DFT results

HSE06 ΔSCF on r²SCAN+rVV10 geometries predicts that an N atom (in C2H8N, which has no bond to the surface; bonded to 2 H and 2 C; donating 2 H bonds to S) of reacted HNMe2 (turned into C2H8N (with H from the slab, with no bond to the surface)) on zinc-blende ZnS(110) at one H$_2$S per top Zn, of which 1/3 have split into SH and H (0.82 nm⁻² coverage) (remark: its lab check passed, but had no case like this; the surface is metastable, as it has a lower form; other products may be lower) has a N 1s binding energy (referenced to the vacuum level of the adsorbate-free surface, calibrated to one measured line) of 406.83 eV.

RPBE ΔSCF on r²SCAN+rVV10 geometries gives an N atom (in C8H21N2Si; bonded to 2 C and Si, and to W of the surface) of reacted SiH2(NEt2)2 (split into C8H21N2Si (on W) and H (on W)) on clean (110) surface of tungsten (0.67 nm⁻² coverage) (remark: its lab check passed, but had no case like this; other products may be lower) a N 1s core-level binding energy relative to E$_F$ (calibrated against one experimental peak) of 399.03 eV.

HSE06 ΔSCF on r²SCAN+rVV10 geometries predicts that a surface N atom (bonded to 2 H and Si, and to Al of the adsorbate; donating an H bond to N; 0.1 Å below the adsorbate-free surface's top heavy atom) beside intact adsorbed AlMe3 on NH$_2$- and H-passivated Si(100)-2×1 (one of each per dimer, NH$_2$ lining one side of the row and H the other) (0.85 nm⁻² coverage) (remark: its lab check passed, but had no case like this) has a N 1s binding energy (referenced to the vacuum level of the adsorbate-free surface, calibrated to one measured line) of 403.23 eV.

r²SCAN ΔSCF on r²SCAN+rVV10 geometries gives an N atom (bonded to 2 C and Si, and to Pd of the surface) of intact adsorbed SiMe3(NMe2) on clean (111) surface of palladium (0.95 nm⁻² coverage) (remark: its lab check passed, but had no case like this) a N 1s core-level binding energy relative to E$_F$ (calibrated against one experimental peak) of 398.74 eV.

PBEsol ΔSCF on r²SCAN+rVV10 geometries predicts that an N atom (bonded to 2 C and Zr) of intact adsorbed Zr(NMe2)4 on clean (100) surface of MgO (0.71 nm⁻² coverage) (remark: its lab check passed, but had no case like this) has a N 1s binding energy (referenced to the vacuum level of the adsorbate-free surface, calibrated to one measured line) of 402.08 eV.

HSE06 ΔSCF on r²SCAN+rVV10 geometries predicts that an N atom (in C4H12N2Si; bonded to 2 C and Si; N-C 1.45 Å, N-Si 1.71 Å) of the adsorbed product of the step N-SiH(NMe2)2* + H → N-SiH(NMe2)(NMeCH2)* + H2 (earlier: SiH(NMe2)3 binds at N-H and loses NMe2 as HNMe2) on (0001) surface of β-Si$_3$N$_4$ with NH$_2$ and NH coverages of 6.0 and 6.0 nm⁻² (0.67 nm⁻² coverage) (remark: its lab check passed, but had no case like this; the product may have lower forms) has a N 1s binding energy (referenced to the vacuum level of the adsorbate-free surface, calibrated to one measured line) of 402.69 eV and a N 1s binding energy shift relative to the substrate peak of 2.26 eV.

PBEsol ΔSCF on r²SCAN+rVV10 geometries predicts that an N atom (in H3N2; bonded to H and N, and to Sn of the surface; accepting 2 H bonds from O) of the adsorbed product of the step OH* + N2H4 → NHNH2* + H2O on hydroxylated rutile SnO2(110), with 4.7 terminal OH and 4.7 bridging OH per nm² (coverage 0.78 per nm²) (remark: its lab check passed, but had no case like this; the product may have lower forms) has a N 1s binding energy (referenced to the vacuum level of the adsorbate-free surface, calibrated to one measured line) of 404.10 eV.

HSE06 ΔSCF on r²SCAN+rVV10 geometries gives an N atom (in NO; bonded to O, and to C of the surface) of reacted NO (turned into CH3NO (with CH3 from the slab, on Si)) on CH$_3$-terminated amorphous SiO$_2$ (4.1 Si-CH$_3$ nm⁻²) (0.69 nm⁻² coverage) (remark: its lab check passed, but had no case like this; one small patch, and a learned potential made the glass; other products may be lower; less sure, as electrons probably drifted into a level that the hole pulls down; about the mean of a spin-split line) a N 1s binding energy (referenced to the vacuum level of the adsorbate-free surface, calibrated to one measured line) of 406.19 eV.

HSE06 ΔSCF on r²SCAN+rVV10 geometries predicts that an N atom (bonded to 2 C and Hf, and to Hf of the surface) of intact adsorbed Hf(NEtMe)4 on hydroxylated m-HfO$_2$($\bar{1}$11) with 2.3 terminal OH, 2.3 bridging OH and 2.3 H$_2$O per nm² (0.76 nm⁻² coverage) (remark: its lab check passed, but had no case like this; at best metastable, as a reacted form is lower; a bond of the surface opens) has a N 1s binding energy (referenced to the vacuum level of the adsorbate-free surface, calibrated to one measured line) of 402.82 eV.

PBEsol ΔSCF on r²SCAN+rVV10 geometries predicts that an N atom (in C2H6N; bonded to 2 C, and to 2 Mo of the surface) of reacted W(NtBu)2(NMe2)2 (split into C10H24N3W (on Mo) and C2H6N (on Mo)) on clean (110) surface of molybdenum (0.65 nm⁻² coverage) (remark: its lab check passed, but had no case like this; other products may be lower) has a N 1s core-level binding energy relative to E$_F$ (calibrated against one experimental peak) of 398.69 eV.

r²SCAN ΔSCF on r²SCAN+rVV10 geometries gives an N atom (bonded to 2 C and Hf, and to In of the surface; one of 2 alike) of intact adsorbed Hf(NMe2)4 on clean (110) surface of InP (0.68 nm⁻² coverage) (remark: its lab check passed, but had no case like this) a N 1s binding energy (referenced to the vacuum level of the adsorbate-free surface, calibrated to one measured line) of 403.37 eV.

PBEsol ΔSCF on r²SCAN+rVV10 geometries gives a surface N atom (bonded to 2 H and Al, and to Al of the adsorbate; donating 2 H bonds to N; level with the adsorbate-free surface's top heavy atom; one of 2 alike) beside the adsorbed product of the step N-AlMe(OiPr)* + N2H4 → N-Al(OiPr)(NHNH2)* + CH4 (earlier: AlMe2(OiPr) monomer binds at N-H and loses Me as CH4) on AlN(10$\bar{1}$0) with 1 ML of NH$_2$ on Al and 1 ML of H on N (1 ML = one per top-layer atom of that element) (1.08 nm⁻² coverage) (remark: its lab check passed, but had no case like this; the product may have lower forms) a N 1s binding energy (referenced to the vacuum level of the adsorbate-free surface, calibrated to one measured line) of 402.23 eV and a N 1s binding energy shift relative to the substrate peak of 1.28 eV.